[r2SCAN with HSE06 band edges] crystalline AlNb on amorphous ZrO2 (remark: a learned potential made the glass; doubtful): Schottky barrier height for holes = 4.003 eV
[r2SCAN+rVV10 with HSE06 band edges] ZnSnAs2(100)/MgGeAs2(001) heterostructure (remark: not checked against measurements): VBO (ZnSnAs2 − MgGeAs2) = 0.32 eV, CBO (ZnSnAs2 − MgGeAs2) = -0.55 eV